{"compound": "monoclinic GaAg6", "space_group": "C2/m", "method": "SG4", "DOS within ~0.2 eV of E_F [states/eV per atom]": 0.281}
{"compound": "tetragonal Nb2YGe2", "space_group": "I4/mmm", "method": "HSE06 hybrid DFT", "DOS within ~0.2 eV of E_F [states/eV per atom]": 0.237}
{"compound": "cubic CuCo2Nb", "space_group": "Fm-3m", "system": "+1.5% isotropic strain within the (001) plane", "method": "r2SCAN meta-GGA", "DOS within ~0.2 eV of E_F [states/eV per atom]": 0.345, "⟨v_F⟩ [10⁵ m/s]": 3.411, "E_strain [meV per atom]": 2.785, "avg. in-plane stress (+ = tension) [GPa]": 2.719}
{"compound": "trigonal Zn2AgAu2Ca", "space_group": "P-3m1", "system": "-1% isotropic strain within the (0001) plane", "method": "BEEF-vdW", "DOS within ~0.2 eV of E_F [states/eV per atom]": 0.398, "avg. in-plane stress (+ = tension) [GPa]": -1.211}
{"compound": "orthorhombic Zn4ScCa", "space_group": "Pmmm", "method": "DFT-LDA", "DOS within ~0.2 eV of E_F [states/eV per atom]": 0.569}
{"compound": "cubic SnAuCd", "space_group": "F-43m", "system": "with the lattice vectors of AgAuSn", "method": "DFT-LDA", "DOS within ~0.2 eV of E_F [states/eV per atom]": 0.286, "⟨v_F⟩ [10⁵ m/s]": 11.72}
{"compound": "rhombohedral BiMn2S", "space_group": "R-3m", "method": "GGA-PBEsol", "DOS within ~0.2 eV of E_F [states/eV per atom]": 0.613, "⟨v_F⟩ [10⁵ m/s]": 3.881, "spin polarization near E_F [%]": -20.02, "G_H [GPa]": 36.93, "Young's modulus E in the Hill approximation [GPa]": 93.50, "second-order elastic constant C11 [GPa]": 109.9}
{"compound": "cubic Zn3Hf", "space_group": "Pm-3m", "method": "optB88-vdW", "DOS within ~0.2 eV of E_F [states/eV per atom]": 0.635, "⟨v_F⟩ [10⁵ m/s]": 4.635, "G_H [GPa]": 42.98, "Young's modulus E in the Hill approximation [GPa]": 113.2, "second-order elastic constant C11 [GPa]": 130.8, "second-order elastic constant C12 [GPa]": 88.70}
{"compound": "WPtNi2", "space_group": "I-4m2", "method": "GGA-PBEsol", "DOS within ~0.2 eV of E_F [states/eV per atom]": 0.660, "⟨v_F⟩ [10⁵ m/s]": 3.128, "G_H [GPa]": 113.4, "Young's modulus E in the Hill approximation [GPa]": 301.3, "second-order elastic constant C11 [GPa]": 368.7, "second-order elastic constant C12 [GPa]": 267.7}
{"compound": "trigonal Co2ZrLaSi2", "space_group": "P-3m1", "method": "HSE06 hybrid DFT", "DOS within ~0.2 eV of E_F [states/eV per atom]": 0.572}
{"compound": "tetragonal PdSrSi3", "space_group": "I4mm", "method": "HSE06 hybrid DFT", "DOS within ~0.2 eV of E_F [states/eV per atom]": 0.281}
{"compound": "AgSnSb", "space_group": "P3m1", "method": "SCAN+rVV10", "DOS within ~0.2 eV of E_F [states/eV per atom]": 0.433, "⟨v_F⟩ [10⁵ m/s]": 10.75}
{"compound": "WIrTiAl", "space_group": "F-43m", "system": "on the lattice of NbIrTiAl", "method": "MS2", "DOS within ~0.2 eV of E_F [states/eV per atom]": 0.908, "⟨v_F⟩ [10⁵ m/s]": 3.189, "spin polarization near E_F [%]": -18.22, "maximum atom-resolved spin moment [μB]": 1.010}
{"compound": "cubic Zn2YCa", "space_group": "Fm-3m", "method": "HSE12s+SOC", "DOS within ~0.2 eV of E_F [states/eV per atom]": 0.525, "⟨v_F⟩ [10⁵ m/s]": 6.435}
{"compound": "ReRhCoSi", "space_group": "F-43m", "method": "PBEsol+SOC", "DOS within ~0.2 eV of E_F [states/eV per atom]": 1.580, "maximum atom-resolved spin moment [μB]": 1.092, "max. abs. orbital moment on a single atom [μB]": 0.103}
{"compound": "rhombohedral AgAuPdLa", "space_group": "R3m", "method": "GGA-PBEsol", "DOS within ~0.2 eV of E_F [states/eV per atom]": 0.425, "⟨v_F⟩ [10⁵ m/s]": 5.273, "G_H [GPa]": 24.29, "Young's modulus E in the Hill approximation [GPa]": 66.70, "second-order elastic constant C11 [GPa]": 139.0, "second-order elastic constant C12 [GPa]": 85.58}